Calculated properties

| formula | symmetry | method | result |
|---|---|---|---|
| Se2 Te1 | C2, No. 5 | r²SCAN | refractive index n for polarisation along θ = 69° from z, φ = 180° from x 3.625; refractive index for light polarized along the b axis 3.629; refractive index n for polarisation along θ = 21° from z, φ = 0° from x 4.616 |
| Hg1 Mg1 Se4 Zn2 | I-42m, No. 121 | r²SCAN | no 2.544; n (E ∥ c) 2.558 |
| Be1 Hg1 Te2 | Pmc21, No. 26 | r²SCAN | refractive index for light polarized along the a axis 2.975; refractive index for light polarized along the b axis 3.088; n (E ∥ c) 3.067 |
| KLaSiSe4 | P21 | r2SCAN and r2SCAN+rVV10 | refractive index n for polarisation along θ = 3° from z, φ = 0° from x 2.063; refractive index for light polarized along the b axis 2.319; refractive index n for polarisation along θ = 87° from z, φ = 180° from x 2.352 |